Computed values

## WMoSe4, two-dimensional crystal, -0.75% uniaxial strain in its plane, at right angles to a shortest lattice vector
Stillinger-Weber (force field) results
lowest optical phonon at the zone centre (negative if imaginary): 122.0 cm⁻¹

## elpasolite Cs2LiYCl6 in #225
PET-OMAD-S+D3(BJ) (machine-learned potential) results
lowest optical phonon at the zone centre (negative if imaginary): 46.86 cm⁻¹

## InGa3Al2N6 in #115, -1.5% biaxial strain in the (001) plane
GGA-PBE results
lowest optical phonon at the zone centre (negative if imaginary): 89.30 cm⁻¹
mean electronic relative permittivity: 5.960

## MgZnNF in #187, -3% biaxial strain in the (0001) plane
GGA-PBEsol results
lowest optical phonon at the zone centre (negative if imaginary): 133.3 cm⁻¹

## AgTaS3 in #161
PET-OMAD-S+D3(BJ) (machine-learned potential) results
lowest optical phonon at the zone centre (negative if imaginary): 38.58 cm⁻¹

## TaAs in #187, -1.5% biaxial strain in the (0001) plane
PET-MAD-S 1.6 (machine-learned potential) results
lowest optical phonon at the zone centre (negative if imaginary): 240.6 cm⁻¹

## Mg2HfSiO6 in #146
r2SCAN+D3(BJ) results
lowest optical phonon at the zone centre (negative if imaginary): 188.0 cm⁻¹

## W3Al in #223
EAM (force field) results
lowest optical phonon at the zone centre (negative if imaginary): 125.0 cm⁻¹

## Ti2NbVN4 in #160
GFN1-xTB (tight binding) results
lowest optical phonon at the zone centre (negative if imaginary): 102.7 cm⁻¹

## CdZnSeTe in #160
GGA-PBE results
lowest optical phonon at the zone centre (negative if imaginary): 39.23 cm⁻¹

## Pt3Ga3BC in #38
PET-OMat-S (machine-learned potential) results
lowest optical phonon at the zone centre (negative if imaginary): -39.71 cm⁻¹

## CdNiTe2 in #166
PET-OMat-S (machine-learned potential) results
lowest optical phonon at the zone centre (negative if imaginary): 59.02 cm⁻¹

## LiY6Ag in #187
SevenNet-l3i5 (machine-learned potential) results
lowest optical phonon at the zone centre (negative if imaginary): -87.45 cm⁻¹

## In2AlAs3 in #119, -2.4% biaxial strain in the (110) plane
PET-OMat-S (machine-learned potential) results
lowest optical phonon at the zone centre (negative if imaginary): 48.28 cm⁻¹

## CuAu-type NaBi
CHGNet 0.3.0 (machine-learned potential) results
lowest optical phonon at the zone centre (negative if imaginary): 62.07 cm⁻¹

## InBNP in P3m1, -2.4% biaxial strain in the (0001) plane, other dimensions held
PET-MAD-S 1.6+D3(BJ) (machine-learned potential) results
lowest optical phonon at the zone centre (negative if imaginary): 131.1 cm⁻¹

## Sr2RuNbO6 in #87
GGA-PBEsol results
lowest optical phonon at the zone centre (negative if imaginary): 16.11 cm⁻¹

## WC-type NbN in #187, -1.6% biaxial strain in the (10-10) plane
GGA-PBE results
lowest optical phonon at the zone centre (negative if imaginary): 526.1 cm⁻¹

## GaSb3SeTe5, sheet
PET-OMAD-S (machine-learned potential) results
lowest optical phonon at the zone centre (negative if imaginary): 20.45 cm⁻¹

## half-Heusler YNiBi, +1.5% biaxial strain in the (001) plane
GGA-PBEsol results
lowest optical phonon at the zone centre (negative if imaginary): 142.2 cm⁻¹

## wurtzite CdSe in #186
DFT-LDA results
lowest optical phonon at the zone centre (negative if imaginary): 31.20 cm⁻¹

## Mg3ZnO4 in #221, at 5 GPa
DFT-LDA results
lowest optical phonon at the zone centre (negative if imaginary): 192.1 cm⁻¹
mean electronic relative permittivity: 3.656

## Mo4S7Se in #160
SevenNet-l3i5 (machine-learned potential) results
lowest optical phonon at the zone centre (negative if imaginary): 39.21 cm⁻¹

## corundum-type Rh2O3, +1.6% biaxial strain in the (0001) plane, other dimensions held
SevenNet-0+D3(BJ) (machine-learned potential) results
lowest optical phonon at the zone centre (negative if imaginary): 120.4 cm⁻¹